free-standing (001) slab of polar orthorhombic (Pca21) ZrO₂ with 4 cation layers, polar axis c, with 1 × (F⁻ added on the positive face and O replaced by F on the negative face) per 27 Å² cell
functional: r²SCAN+rVV10
remark: not checked against measurements
average cation Bader charge in cation layer 1 (counted from the positive polar surface): 2.65 e
average cation Bader charge in cation layer 2 (counted from the positive polar surface): 2.68 e
average cation Bader charge in cation layer 3 (counted from the positive polar surface): 2.68 e
average cation Bader charge in cation layer 4 (counted from the positive polar surface): 2.65 e

a free-standing (001) film of 6 cation layers cut from β (C2/m) Ga2O3, indexed on a 12.2 × 3.0 × 5.8 Å cell, at +2% biaxial strain, bare
functional: r²SCAN+rVV10
remark: not checked against measurements
mean cation Bader charge QB in cation layer 1 from the surface, averaged over the upper and lower faces: 1.90 e
mean cation Bader charge QB in cation layer 2 from the surface, averaged over the upper and lower faces: 1.94 e
mean cation Bader charge QB in cation layer 3 from the surface, averaged over the upper and lower faces: 1.95 e